DFT results

Formula; Symmetry; System; Theory; Remark; Equilibrium activation energy for diffusion by the Sc vacancy mechanism, relative to its most stable site (Sc-rich limit) [eV]; Q (V_Sc mechanism, equilibrium, Al-rich, from the most stable site) [eV]
ScAl; Pm3̄m; Pt dissolved, rich limits set by the pure elements or spontaneous vacancies, ignoring other compounds; optB86b-vdW on r2SCAN geometries; "the same calculation in r2SCAN missed its lab check; may not be converged with the cell's size; this route is in doubt"; 3.62; 1.09